Calculated properties

Zr (space group P63/mmc), in shear on (0001) along [2-1-10], other stresses relaxed by r²SCAN => d$_{min}$(Zr–Zr) at peak stress (neighbor pairs of the unstrained lattice) 3.02 angstrom, d$_{max}$(Zr–Zr) at peak stress over the neighbour pairs of the undeformed lattice 3.47 angstrom